Computed values

1. Xe–Bi pair (neutral atoms, isolated), lowest electronic state found, unrestricted calculation: scalar-relativistic r2SCAN N<sub>α</sub> − N<sub>β</sub> at R = 3 Å 3, N<sub>α</sub> − N<sub>β</sub> at R = 3.25 Å 3, N<sub>α</sub> − N<sub>β</sub> at R = 3.5 Å 3, N<sub>α</sub> − N<sub>β</sub> at R = 3.75 Å 3, N<sub>α</sub> − N<sub>β</sub> at R = 4 Å 3